Calculated properties

PBEsol (partly with r²SCAN force constants) + T-matrix and Boltzmann transport predicts that Pt substituting for Sn in cassiterite (tin(IV) oxide) (with 1 × 10²⁰ cm⁻³ of charge-neutral defects) (remark: the same calculation in r2SCAN missed its lab check) has a mean phonon-defect scattering rate from the force-constant change alone (1.5 THz) of 0.37 ns⁻¹, a mean phonon-defect scattering rate from the force-constant change alone (2 THz) of 1.3 ns⁻¹, a mean phonon-defect scattering rate from the force-constant change alone (3 THz) of 18 ns⁻¹, a mean phonon-defect scattering rate from the force-constant change alone (4 THz) of 41 ns⁻¹, a mean phonon-defect scattering rate from the force-constant change alone (6 THz) of 48 ns⁻¹ and a mean phonon-defect scattering rate from the force-constant change alone (8 THz) of 58 ns⁻¹.
PBE0-D3(BJ) on r²SCAN+rVV10 geometries predicts that one NO molecule in densified amorphous SiO2 (at one cell's lowest site, centred 2.96 Å from the nearest atom of the undisturbed glass, closest contact N to O 2.88 Å) (remark: not checked against measurements; the glass is a bond-switching model; the search can miss sites where the gas takes an electron or reacts) has a solution energy (from the free gas, negative if bound) of -0.24 eV.
r²SCAN ΔSCF on HSE06 geometries gives an O atom (bonded to 3 Al at 1.77 to 1.84 Å; 2.6 Å from the defect's centre; 3.8 Å into the amorphous Al2O3 from the interface) at an O vacancy (charge +2; 5.2 Å into the amorphous Al2O3 from the interface) in a stack of amorphous ZrO2 on amorphous Al2O3 (remark: atoms' shifts narrowly missed their lab check; one small model of the interface; includes a wider rearrangement of the stack; includes this model's interface dipole) a core-level O 1s binding-energy shift (relative to the mean line inside the amorphous ZrO2 without the defect) of 1.35 eV.
LAK on r²SCAN geometries predicts that an O atom (bonded to 2 In and 2 Zn; 3.68 Å from the defect) at an O vacancy (charge 0; the missing O was bonded to 1 Ga and 2 Zn; nearest metals Ga at 1.6 Å, Zn at 1.7 Å, Zn at 1.8 Å, In at 3.0 Å and Ga at 3.4 Å) in amorphous In-Ga-Zn oxide (In:Ga:Zn = 5:1:3) (remark: such values missed their lab check; a learned potential made the glass; the sign means little, as η is near 1) has a quadrupole coupling C_Q of ¹⁷O of -3.75 MHz.
ωB97M-V//ωB97X-D3(BJ) predicts that Ru(C6H6)(C4H6)⁺ → C6H6⁺ + Ru(C4H6) (gas phase) (ligand: butadiene) (remark: not checked against measurements) has a dissociation energy at 0 K of 5.77 eV.
HSE06 on r²SCAN geometries predicts that an O atom (bonded to 1 In and 2 Ga; 3.23 Å from the defect) at interstitial H (charge +1; as a hydroxyl; nearest metals Ga at 2.4 Å, Ga at 2.5 Å, Ga at 2.5 Å, Ga at 2.7 Å and In at 3.2 Å) in amorphous InGaZnO_x (In/Ga/Zn molar ratio 1/3/2) (remark: such values missed their lab check; a learned potential made the glass) has a quadrupole coupling C_Q of ¹⁷O of 5.98 MHz.
DFT-r2SCAN gives an O atom (bonded to 3 In and 1 Zn; 2.80 Å from the defect) at an O vacancy (charge 0; the missing O was bonded to 2 In and 2 Zn; nearest metals Zn at 1.6 Å, In at 2.0 Å, Zn at 2.1 Å, In at 2.3 Å and Zn at 3.4 Å) in a-InZnO (In:Zn = 1:1) (remark: not checked against measurements; a learned potential made the glass; it may ionize in a larger cell; with the core hole its sign may differ) an initial-state O 1s binding-energy shift (relative to its element's mean in the defect-free film) of -0.21 eV and an initial-state O 1s binding-energy shift (relative to the same atom without the defect) of 0.15 eV.
r²SCAN + a Boltzmann size-effect model gives BeAu2 (space group I4/mmm, no. 139) (monocrystalline with (001) top facet, current flow along [100], zero surface specularity) (remark: not checked against measurements; its bulk resistivity comes from a calculation that missed its lab check) a square-wire resistivity at 295 K (5 nm wide) of 24.1 μΩ cm, a square-wire resistivity at 295 K (10 nm wide) of 16.3 μΩ cm and a square-wire resistivity at 295 K (20 nm wide) of 12.2 μΩ cm.
transition-state theory on r²SCAN+rVV10 with PBEsol's prefactor predicts that a single adatom of Mo on Ru(0001) with one quarter of its top-layer sites taken by Ag (remark: not checked against measurements; the program warned about an electronic state; the slab's magnetism may be an artefact; the added element's arrangement is assumed) has a rate per path of hopping in the easiest direction (25 °C) of 3.5e-24 s⁻¹, a rate per path of hopping in the easiest direction (100 °C) of 5.9e-17 s⁻¹, a rate per path of hopping in the easiest direction (250 °C) of 1e-08 s⁻¹ and a rate per path of hopping in the easiest direction (400 °C) of 0.00038 s⁻¹.
r²SCAN+rVV10 with PBEsol's Born charges and ε∞ gives rutile TiO2 with 2 Al for Ti and 1 O vacancy in 8 formula units (lowest arrangement found, (101) film at +2% biaxial strain, space group P1, the ideal rutile cell's axes, single domain at 0 K and fixed strain) (remark: this method missed its lab check; the cell is polar, so this may be a frozen ferroelectric's response; undoped rutile TiO2 comes out much too soft) a lowest principal static permittivity of 24.2, a middle principal static permittivity of 31.1 and a highest principal static permittivity of 80.3.
RPBE//r²SCAN+rVV10 gives a neutral C atom on Si's site in Cl-covered Si(110) (lateral cell area of 1.25 nm²) (remark: r2SCAN+rVV10 missed its lab check; includes the strain of a crowded layer) a segregation energy from the sixth atomic layer to the top atomic layer (negative if favourable) of -0.21 eV, a segregation energy from the sixth atomic layer to the second atomic layer (negative if favourable) of -0.67 eV, a segregation energy from the sixth atomic layer to the third atomic layer (negative if favourable) of -0.21 eV and a segregation energy from the sixth atomic layer to the fourth atomic layer (negative if favourable) of -0.09 eV.
HSE06 on r²SCAN geometries gives B-substituted Si3Ge (P-4m2, 3.12% of Ge atoms replaced, dopant density 3.8×10²⁰ cm⁻³) (chemically ordered alloy, periodic neutral impurities, r2SCAN lattice of the undoped host, spin-orbit coupling neglected) (remark: not checked against measurements) an energy of the conduction valley at 0.33 of the way from Γ to Z relative to the band edge (undoped host) of 0.180 eV and a change on doping in the energy of the conduction valley at 0.33 of the way from Γ to Z relative to the band edge of -0.012 eV.